DFT results

* rock-salt ScSe (Fm-3m), dilute Mg solute: DFT (r2SCAN) (remark: it replaces Sc; with a chemical potential of -0.27 eV for the replaced atom) heat of solution from its element 0.60 eV
* fluorite-type PtSn2 (Fm-3m), dilute Al solute: DFT (r2SCAN) (remark: it replaces Sn; with a chemical potential of -0.07 eV for the replaced atom) heat of solution from its element -0.85 eV
* pyrochlore iridate Y2Ir2O7, dilute Sn solute: DFT (r2SCAN) (remark: it replaces Ir; with a chemical potential of -0.79 eV for the replaced atom) heat of solution from its element -3.45 eV
* W2N (P63/mmc), dilute Cu solute: DFT (r2SCAN) (remark: it replaces W; with a chemical potential of 0.0 eV for the replaced atom) heat of solution from its element 0.87 eV
* ordered Sn0.75Ge0.25 (P-4m2), dilute Ga solute: DFT (r2SCAN) (remark: it replaces Ge; with a chemical potential of 0.0 eV for the replaced atom) heat of solution from its element -0.12 eV
* Heusler MgNi2Sn, dilute Cu solute: DFT (r2SCAN) (remark: it replaces Mg; with a chemical potential of -0.43 eV for the replaced atom) heat of solution from its element 0.25 eV
* tetragonal Fe2B (I4/mcm), dilute Co solute: DFT (r2SCAN) (remark: it replaces Fe; with a chemical potential of -0.19 eV for the replaced atom) heat of solution from its element -0.14 eV
* SrPdBi (Pnma), dilute Zr solute: r2SCAN+rVV10 (remark: it replaces Sr; with a chemical potential of -1.81 eV for the replaced atom) heat of solution from its element -0.66 eV
* WC-type ZrTe, dilute Si solute: DFT (r2SCAN) (remark: it replaces Te; with a chemical potential of -1.75 eV for the replaced atom) heat of solution from its element -0.64 eV
* CaGa4 (C2/m), dilute Mn solute: DFT (r2SCAN) (remark: it replaces Ga; with a chemical potential of -0.17 eV for the replaced atom) heat of solution from its element -0.16 eV
* hexagonal TaSi2, dilute Te solute: DFT (r2SCAN) (remark: it replaces Si; with a chemical potential of -0.22 eV for the replaced atom) heat of solution from its element 2.37 eV
* Ca2RuO4 (P21/c), dilute Al solute: DFT (r2SCAN) (remark: it replaces Ru; with a chemical potential of -0.4 eV for the replaced atom) heat of solution from its element -5.98 eV